crystal & space group & system & functional & remark & result & experiment \\
\hline
LiZn2GaS4 & I-42m, #121 & -0.8% equibiaxial strain in (100) & HSE06 & - & V/N 19.8 Å3/atom & - \\
Cd3Zn4Te7 & Cm, #8 & - & M05-2X & - & theoretical lowest direct band-gap energy E_dir 4.153 eV & - \\
Ta3Nb2Ni & Cmmm, #65 & at the lattice parameters of Ta3V2Ni & r2SCAN & - & mean NN distance 2.617 Å; ⟨d_NN⟩ (Nb site, 14-fold coordination) 2.894 Å & - \\
Sc3TiP2 & P6_3/mmc, #194 & P = 6 GPa & PBEsol & - & V/N 18.3 Å3/atom & - \\
RbMgAgTe2 & I-4m2 & - & r2SCAN & - & theoretical E_g 2.03 eV & - \\
TiNi2Zn & P4/mmm, #123 & - & rVV10 & - & V/N 13.1 Å3/atom & - \\
ordered In0.75Ga0.25P0.25Sb0.75 & Pm, #6 & - & PET-MAD-S 1.6 (machine-learned potential) & without LO-TO splitting & highest phonon wavenumber at q = 0 (without LO–TO splitting) 313 cm-1 & - \\
Ca2Zr2N5 & P4/mmm, #123 & - & r2SCAN & - & compression modulus 122 GPa & - \\
FeInF6 & R-3m, #166 & - & r2SCAN & not the ground state & V/N 11.0 Å3/atom & - \\
MoSnSe4 & Imm2, #44 & - & MS0 & doubtful: it includes the strain energy of another functional's geometry & enthalpy of formation -0.17 eV/atom & - \\
Ti2TaRh & Ama2 & - & LDA & doubtful: it includes the strain energy of another functional's geometry & enthalpy of formation -0.41 eV/atom & - \\
Mn2Ga5 & P4/mbm & - & revTPSS & - & theoretical E_g 0.00 eV & - \\
lonsdaleite (carbon) & P6_3/mmc, #194 & - & GFN1-xTB (tight binding) & - & C44 444.9 GPa; ν_H 0.133; calculated Vickers hardness (empirical relation) 77.52 GPa; longitudinal sound velocity v_l (polycrystalline) 18.43 km s⁻¹; transverse acoustic velocity v_T in polycrystalline form 11.98 km s⁻¹; θ_D^el 2206 K & C (cubic, Fd-3m): transverse speed of sound = 12.31 km/s (298 K, quasi-isotropic); C (diamond): Debye temperature = 2230 K (mostly from low-temperature calorimetry); C (diamond, Fd-3m): Poisson's ratio = 0.067, microindentation hardness = 100 GPa, longitudinal speed of sound = 18.2 km/s (298 K) \\
Au4Pb & I4/mmm, #139 & - & WC & - & electronic density of states near the Fermi level (within about 0.2 eV) 0.333 states/eV per atom & - \\
K5BiO5 & C2/m, #12 & - & PBEsol & doubtful & directional harmonic mean hole mass ⟨1/m_h*⟩⁻¹ 5.615 mₑ & - \\
NiAs-type magnesium telluride & P6_3/mmc, #194 & -1% strain applied along the [1-100] axis & HLE17 & - & conduction-band effective mass 0.31 mₑ & - \\
Cd2Al2O4Se & P-3m1, #164 & - & r2SCAN+D3(BJ) & - & crystallographic density D_x 5.798 g/cm3; mean NN distance 2.000 Å; unit-cell edge length a 3.436 Å; unit-cell edge length c 11.81 Å; mean distance between the O site and its first-shell neighbors 1.908 Å & - \\
C6H8N3S5Re & P-1 & - & HSE06+D3(BJ) & without LO-TO splitting & highest phonon wavenumber at q = 0 (without LO–TO splitting) 3575 cm-1 & - \\
BaRuAs & P4/nmm, #129 & - & r2SCAN+D3(BJ) & - & enthalpy of formation -0.76 eV/atom & - \\
ZrCdMg2 & P4/mmm & - & HSE06 & - & enthalpy of formation -0.06 eV/atom & - \\
NiCu3Al & I4mm, #107 & P = 5 GPa & PBEsol & - & electronic density of states near the Fermi level (within about 0.2 eV) 0.430 states/eV per atom & - \\
Pb3MgSe4 & R-3m, #166 & -0.75% strain applied along the [1-100] axis & r2SCAN & - & conduction-band effective mass 0.24 mₑ & - \\
Sr3Ga2As4 & C2/m, #12 & +1% strain applied along the [010] axis & PET-OMAD-S (machine-learned potential) & - & V/N 25.7 Å3/atom & - \\
Sn2S3Se & C2/m & - & rev-vdW-DF2 & doubtful & directional harmonic mean hole mass ⟨1/m_h*⟩⁻¹ 0.786 mₑ & - \\